Simulation summary

Formula; Symmetry; System; Method; Remark; Result
reaction Ir(EtCp)(chd)* → Ir(chd)* + (EtCp)* on Ir(211) precovered with 7.7 NH per nm²; -; 1.82 nm² cell, chd: 1,3-cyclohexadiene; rev-vdW-DF2; "this method missed its lab check on clean surfaces' barriers; an adsorbate's ring lies on the surface, and has nearly left its metal"; forward barrier E_a,fwd, referenced to the adsorbed reactant 0.41 eV
CuInP2S6-type monolayer of AgBiP2Se6 at the transition state of uniform reversal with its dipole opposite to the polar form's; -; dipole up, D/ε0 applied along the layer normal, positive up, atoms held in place; DFT (LDA); not checked against measurements; "energy relative to its polar form at -2 V/nm 61.56 meV per 10-atom cell; energy relative to its polar form at -1 V/nm 65.90 meV per 10-atom cell; energy relative to its polar form at -0.4 V/nm 68.42 meV per 10-atom cell; energy relative to its polar form at 0 V/nm 70.06 meV per 10-atom cell; energy relative to its polar form at 0.4 V/nm 71.68 meV per 10-atom cell; energy relative to its polar form at 1 V/nm 74.05 meV per 10-atom cell"
bixbyite diindium trioxide; Ia-3; C–H complex (C_O–H_i), charge 0, spin 1/2, about C1 symmetry, nucleus: In with 5 O at 2.12 to 2.22 Å, 1 H at 2.21 Å and 1 C at 2.48 Å, 2.48 Å from the atom with the most spin; PBEsol on HSE06 geometries; this charge is never the stable one; "¹¹⁵In nuclear quadrupole coupling constant 185 MHz; integrated spin magnetization in the atom's Voronoi volume 0.028 electrons"
diamond (carbon); -; substitutional Na, total spin moment of 1 μB in the -2 charge state and 0 μB in the -3 charge state; hybrid DFT (HSE06); "an unsure charge correction; such values missed their lab check"; "ΔE_rel at q = -2, initial geometry q = -3 0.11 eV; electron–phonon coupling strength (Huang–Rhys factor) in charge state -2, from the geometry of charge state -3 2.4; effective vibrational energy ħΩ of the charge -2 state along the -2/-3 configuration coordinate 43 meV; ΔE_rel at q = -3, initial geometry q = -2 0.11 eV; electron–phonon coupling strength (Huang–Rhys factor) in charge state -3, from the geometry of charge state -2 2.6; effective vibrational energy ħΩ of the charge -3 state along the -2/-3 configuration coordinate 43 meV"